Computed values

the reaction HI* → H* + I* on Ru(0001) precovered with 1.3 hfac per nm², 1.59 nm² cell, hfac: hexafluoroacetylacetonate; rev-vdW-DF2 (remark: the saddle is mainly another motion than the bond's breaking); stretched I-H bond length in the TS geometry (bond breaking): 1.71 Å; modulus of the imaginary harmonic frequency of the transition structure on a rigid slab: 444 1/cm; Bader charge on the adsorbate in the transition state (net): 0.22 e; zero-point energy correction to the forward activation energy: -0.03 eV